DFT results

gaseous ZnC10H15 in the saturated vapor over solid Zn2(C5Me5)2, molecular crystal, space group P-1, 2 formula units per primitive cell
functional: r2SCAN-D4//rev-vdW-DF2
remark: the same calculation in rev-vdW-DF2 missed its lab check on differences between like compounds; melting and decomposition are ignored; this method overstates metal-organics' vapor pressures, on average over tenfold; a very soft mode may overstate the entropy and pressure
vapour-phase mole fraction at the temperature where the vapour pressure reaches 1 Torr: 3.3e-14

gaseous Y2(C4H14NSi2)6 in the saturated vapor over solid Y2(C4H14NSi2)6 (C4H14NSi2 has SMILES C[SiH](C)[N-][SiH](C)C), molecular crystal, space group P-1, 2 formula units per primitive cell
functional: PBE0-D4//rev-vdW-DF2
remark: the same calculation in rev-vdW-DF2 missed its lab check on differences between like compounds; melting and decomposition are ignored; this method overstates metal-organics' vapor pressures, on average over tenfold
vapour-phase mole fraction at the temperature where the vapour pressure reaches 1 Torr: 4.3e-05

gaseous Zn2Cl4 in the saturated vapor over solid ZnCl2, framework structure, space group I-42d, 2 formula units per primitive cell
functional: r2SCAN+rVV10//rev-vdW-DF2
remark: the same calculation in rev-vdW-DF2 missed its lab check on differences between like compounds; melting and decomposition are ignored
vapour-phase mole fraction at the temperature where the vapour pressure reaches 1 Torr: 0.015

gaseous Cd2I4 in the saturated vapor over solid CdI2, layered structure, space group P-3m1, 1 formula unit per primitive cell
functional: PBE0-D4//rev-vdW-DF2
remark: the same calculation in rev-vdW-DF2 missed its lab check on differences between like compounds; melting and decomposition are ignored
vapour-phase mole fraction at the temperature where the vapour pressure reaches 1 Torr: 0.0050